First-principles data

We ran HSE06 (relaxed in HSE06) on V_O in amorphous Ga-Zn-O (Ga:Zn = 5:1 at. ratio) (174-atom sample no. 2) (remark: a learned potential made the glass; not checked against measurements) and found that its effective long-range hopping barrier with the deepest site as energy zero, charge +2 is 1.76 eV. When the gas-phase dissociation Ru(acac)2(CO)2⁺ → Ru(acac)2(CO) + CO⁺ (acac: acetylacetonato) is calculated with ωB97M-V//ωB97X-D3(BJ) (remark: not checked against measurements), the reaction energy for dissociation at 0 K is 8.43 eV. We ran r²SCAN+rVV10 on the reaction Mg-O + HF → Mg-F + H-O of one molecule with one Mg-O bond in amorphous-phase MgSiO3 (at one 2.02 Å bond picked for a low product, with the attacked Mg bonded to 5 O, and the leaving O to 1 Si and 2 Mg at angles of 91° and 137° to the bond, at the transition state) (remark: a learned potential made the glass; other bonds change too; a higher saddle may lie on the way) and found that its Mg–O distance (attacked atom to leaving atom) is 2.38 Å, its internuclear distance r between the attacked magnesium and the fluorine of the attacking molecule is 2.02 Å, its F(molecule)–H(transferred) distance is 1.03 Å and its leaving O–transferred H separation is 1.46 Å. When the band of the rock of CH3 bonded to Si (the highest in wavenumber of 3 such; 3 modes per cell) at the reacting site after the step N-H* + SiMe3Cl → N-SiMe3* + HCl on (0001)-oriented β-Si3N4 with 6.0 NH2 and 6.0 NH surface species per nm² (1.5 nm² cell) is calculated with r²SCAN+rVV10 (remark: not checked against measurements; the product may have lower forms), the surface-normal component of the infrared intensity per cell is 31 km/mol. When gaseous RuCl4 (name: ruthenium tetrachloride) is calculated with ωB97M-V//ωB97X-D3(BJ) (remark: a ground state's spin is unsure), the ground state multiplicity M is 1. We ran RPBE//rev-vdW-DF2 on CH3CH2CH2CH3/W(110) (remark: the same calculation in rev-vdW-DF2 missed its lab check) and found that its adsorption energy E_ads (negative = bound) is 0.35 eV and its E_form using CH4 gas and H2 gas as references is 2.74 eV. When the initial uptake of tricarbonyl(trimethylenemethane)ruthenium after the inhibitor aniline (100 Pa; a layer with a one-molecule gap in each cell wherever it stays) on bare Mo(110) surface relative to amorphous SiO2 with 4.1 OH nm⁻² (precursor at 10 Pa) is calculated with transition-state theory on r²SCAN+rVV10 (no better than guessing on published processes) (remark: this method missed its lab check on sticking probabilities; first steps on ideal surfaces, not a film's selectivity; one patch of a glass that a learned potential made; the reference surface relaxed to a lower form; the slab has a lower form; this approach missed its lab check on selectivity; uptake on Mo(110) may be too high), the log10 of the uptake rate ratio of Mo(110) to SiO2 at 150 °C is 7.6. When a single gas-phase pair of neutral Fe and Lu atoms (lowest electronic state found, relative to the separate atoms) is calculated with scalar-relativistic MP2 (remark: not checked against measurements), the interatomic potential at 0.3 Å is 10132.1 eV, the interatomic potential at 0.35 Å is 6721.1 eV, the interatomic potential at 0.4 Å is 4535.5 eV, the interatomic potential at 0.8 Å is 355.7 eV, the interatomic potential at 0.9 Å is 198.9 eV and the interatomic potential at 1 Å is 113.2 eV. When the band of the bend of GeH bonded to three Ge (2 modes per cell) at the reacting site before the step GeH3(g) + H* → GeH4(g) (at a surface Ge atom) on Ge(111)–H surface (1.2 nm² cell) is calculated with rev-vdW-DF2 (remark: not checked against measurements), the surface-normal component of the infrared intensity per cell is 0.0 km/mol. When an ordered monolayer of the thiol C4H10S (R-SH → RS* + H*, R = butyl, H* on a surface anion) on bare wurtzite ZnO(10-10) is calculated with optB88-vdW on rev-vdW-DF2 geometries (remark: this kind of calculation missed its lab check), the grafting density giving the lowest per-molecule energy (of 2.98, 3.98 and 4.47) is 2.98 molecules/nm². We ran LC-ωPBE-D3(BJ)/SMD//B3LYP-D4 on aqueous Ge-H bond hydrolysis in GeH2(GeH3)-H (a Ge model cluster) (3 further explicit waters, in pure water, direct path with no adduct) (remark: this method missed its lab check; ωB97M-V's barriers for Ge and SiGe are far above those from measured etch rates) and found that its largest free energy barrier at 25 °C measured from the reactants or any preceding minimum is 189.8 kJ mol⁻¹ and its log10 of the per-bond transition state theory rate in s⁻¹ at 25 °C in pure H2O is -20.5. When a Ga–vacancy defect pair (GaSi–VSi) in diamond cubic silicon (Fd-3m, cubic) (charge 0, spin 1/2, about Cs symmetry, nucleus: Si with 4 Si at 2.36 Å, 3.83 Å from the atom with the most spin) is calculated with hybrid DFT (HSE06), the N↑ − N↓ in the atom's Voronoi cell is 0.033 electrons, the l = 0 projected spin population in the atom's PAW sphere is 0.003 electrons, the N_p↑ − N_p↓ in the atom's PAW sphere is 0.012 electrons and the d contribution to the site's PAW-sphere spin magnetisation is 0.001 electrons. We ran DFT (r2SCAN) on an Al–H defect pair (Al_Ga–H_i) in wurtzite gallium nitride (P6_3mc, hexagonal) (charge +1, Cs symmetry, local vibrational mode: the 2nd highest of 6) (remark: may lie within the host's longitudinal optical band) and found that its ω_harm is 758 cm-1, its harmonic vibrational frequency of the deuterated defect (H → D) is 754 cm-1 and its harmonic wavenumber ω for ¹⁵N labelling of a single ¹⁴N site in the vicinity of the defect is 753 cm-1. We ran RPBE ΔSCF on r²SCAN+rVV10 geometries on an F atom (bonded to C; one of 3 alike) of intact adsorbed CF3 on Rh(111) (clean surface) (coverage 1.01 per nm²) (remark: not checked against measurements) and found that its ΔBE(F 1s) vs. F bonded to H in HF(g) (adsorbate-free surface work function Φ added) is -3.64 eV. We ran TASK on r²SCAN geometries on heavily nitrogen-doped 3C-SiC (F-43m) with 1.56% carbon-site substitution (7.6×10²⁰ cm⁻³) (periodic array of neutral dopants, at the undoped r2SCAN lattice, no spin-orbit coupling) (remark: not checked against measurements) and found that its ε_F − ε_c for the undoped host with a jellium background at matched electron concentration is 0.451 eV. We ran DFT (LDA) on polar Pca2₁ ZrO2 containing Gd on 6.25% of cation sites together with compensating O-site vacancies on 1.56% of O sites (stress-free, one quasi-random Zr30Gd2O63 cell, single domain, axis 1 the long one and 3 along the polarization as counted from fluorite) (remark: not checked against measurements) and found that its elastic stiffness C11 is 362 GPa, its elastic stiffness C22 is 388 GPa, its elastic stiffness C33 is 387 GPa, its elastic stiffness C23 is 142 GPa, its elastic stiffness C13 is 133 GPa and its elastic stiffness C12 is 165 GPa. When H_i near the a-Al2O3/a-InGaZn4O7 interface (4.5 Å into the amorphous Al2O3 from interface 1, bonded to 1 O at charge +1, bonded to 2 Al at charge -1) is calculated with DFT (r2SCAN) (remark: one site in one model; a metastable level in HSE06; the same calculation in HSE06 missed its lab check), the thermodynamic transition level ε(0/-1) relative to the valence band maximum of amorphous InGaZn4O7 is 1.04 eV. We ran ωB97M-V//ωB97X-D3(BJ) on the gas-phase dissociation CH2=CHCN⁻ → C2H3⁻ + CN (parent molecule: acrylonitrile) (remark: not checked against measurements; more diffuse functions might bind the anion more; the ion is at best metastable; a dipole-bound anion wouldn't show in this basis) and found that its reaction energy for dissociation at 0 K is 5.18 eV. We ran ωB97M-V//ωB97X-D3(BJ) on dissociative electron attachment to gas-phase TiCl(OH) forming OH⁻ and TiCl (remark: not checked against measurements) and found that its E_th (thermochemical, 0 K) is 3.53 eV. We ran PBEsol + a Boltzmann size-effect model on ScCu2 (I4/mmm, tetragonal) (averaged over orientations, single crystal with fully diffuse surfaces) (remark: not checked against measurements; its bulk resistivity comes from a calculation that missed its lab check) and found that its resistivity of a 5 nm wide square wire at 295 K is 39.5 μΩ·cm, its resistivity of a 10 nm wide square wire at 295 K is 25.6 μΩ·cm, its resistivity of a 20 nm wide square wire at 295 K is 18.6 μΩ·cm and its resistivity of a 50 nm wide square wire at 295 K is 14.4 μΩ·cm. When a Si atom (in C3H9Si; bonded to 3 C, and to N of the surface) of reacted SiMe3Cl (split into C3H9Si (on N and Ti) and Cl (on Ti)) on bare (100) face of TiN (coverage 0.86 per nm²) is calculated with PBEsol ΔSCF on r²SCAN+rVV10 geometries (remark: its lab check passed, but had no case like this; other products may be lower), the Si 2p3/2 core-electron binding energy (CEBE) from E_F on a scale anchored to one measured line is 101.45 eV. When the gas-phase reaction e + In(O2CH)3 → In(O2CH)2 + O2CH⁺ + 2e with rearrangement of the cation is calculated with PBE0-D3(BJ)//ωB97X-D3(BJ) (remark: not checked against measurements), the E_th (thermochemical, 0 K) is 11.57 eV. When an O atom (bonded to 2 In and 2 Zn; 3.20 Å from the defect) at an O vacancy (charge 0; the missing O was bonded to 1 In, 1 Ga and 2 Zn; nearest metals Ga at 1.7 Å, Zn at 1.8 Å, Zn at 1.9 Å, In at 2.6 Å and Ga at 3.3 Å) in amorphous mixed oxide of indium, gallium and zinc in the atomic proportions 3:1:2 is calculated with HSE06 on r²SCAN geometries (remark: such values missed their lab check; a learned potential made the glass), the C_Q (e²qQ/h) of ¹⁷O is -1.82 MHz. We ran DFT (PBEsol) on HfO2 with the monoclinic P21/c structure, Cd acceptors on 6.25% of the cation sublattice, O-site vacancies (3.12%) providing charge compensation (stress-free, one quasi-random Hf30Cd2O62 cell) (remark: not checked against measurements) and found that its smallest pseudocubic lattice constant is 5.118 Å, its intermediate axis length of the pseudocubic unit cell is 5.162 Å and its longest pseudocubic lattice parameter is 5.296 Å. We ran hybrid DFT (HSE06) on Mn_i migration in carbon (Fd-3m, cubic) (path: the lowest for long-range travel, charge 0) (remark: a change of spin could lower the barrier) and found that its activation barrier for hopping is 1.37 eV. When V_O in a-In-Ga-Zn-O (In:Ga:Zn = 2:1:3) (162-atom sample no. 6) is calculated with r²SCAN + transition-state theory (remark: a learned potential made the glass; not checked against measurements), the log10 of the defect diffusion coefficient in cm²/s for charge state +2 at 100 °C is -16.6, the log10 of the defect diffusion coefficient in cm²/s for charge state +2 at 200 °C is -13.4, the log10 of the defect diffusion coefficient in cm²/s for charge state +2 at 300 °C is -11.3 and the log10 of the defect diffusion coefficient in cm²/s for charge state +2 at 400 °C is -9.9. When the gas-phase dissociative ionization e⁻ + 2-C4F6 → CF3CCCF2⁺ + F + 2 e⁻ (parent molecule: hexafluoro-2-butyne) is calculated with B2GP-PLYP-D3(BJ)//ωB97X-D3(BJ) (remark: this method's mean absolute error is over its lab check's limit), the E_th (thermochemical, 0 K) is 13.42 eV. When an O atom (bonded to 1 Ga and 2 Zn; 3.53 Å from the defect) at an O vacancy (charge +2; the missing O was bonded to 1 Ga and 3 Zn; nearest metals Zn at 2.1 Å, Zn at 2.2 Å, Zn at 2.3 Å, Ga at 2.4 Å and Zn at 3.5 Å) in a-GaZnO (Ga:Zn = 1:5) is calculated with HSE06 on r²SCAN geometries (remark: such values missed their lab check; a learned potential made the glass; includes a lasting rearrangement of the glass), the C_Q (e²qQ/h) of ¹⁷O is 4.47 MHz. When a Ga atom (bonded to 4 O; 3.63 Å from the defect) at an O vacancy holding two H (charge 0; as two H on metals; the missing O was bonded to 1 Ga and 3 Zn; nearest metals Ga at 1.8 Å, Zn at 2.0 Å, Zn at 2.2 Å, Zn at 2.2 Å and Ga at 3.0 Å) in amorphous In-Ga-Zn oxide (In:Ga:Zn = 1:3:2) is calculated with HSE06 on r²SCAN geometries (remark: such values missed their lab check; a learned potential made the glass), the C_Q(⁷¹Ga) is -19.6 MHz. We ran rev-vdW-DF2//r²SCAN+rVV10 on the reaction AsH* → As* + H* (decomposition of an adsorbed fragment; the group's H moves to a surface Ge atom that is two bonds from its site) bridging the two atoms of one dimer (Ge and Ge) on otherwise clean Si(001)-2×1, with its top layer of Ge (2.36 nm² cell) (remark: r2SCAN+rVV10 missed its lab check on barriers) and found that its barrier height ΔE‡ is 1.08 eV and its activation barrier for the reverse reaction is 0.93 eV. We ran DD-r²SCAN on a Ta substitutional on Hf (TaHf) in ferroelectric orthorhombic hafnia (net spin 2 μB at charge -1 and 1 μB at charge -2) (remark: one charge is never the lowest (negative U); from an extrapolated curve; such values missed their lab check) and found that its relaxation energy in charge state -2, from the equilibrium geometry of charge state -1 is 1.47 eV and its Huang–Rhys factor in charge state -2, starting from the geometry of charge state -1 is 55. When an In atom (bonded to 5 O at 2.12 to 2.18 Å) in In2O3 with an amorphous structure (defect-free, quenched sample 1) is calculated with LAK on r²SCAN geometries (remark: such values missed their lab check, which had only other elements; a learned potential made the glass; the sign means little, as η is near 1), the ¹¹⁵In quadrupole coupling C_Q (eQV_zz/h) is 144 MHz.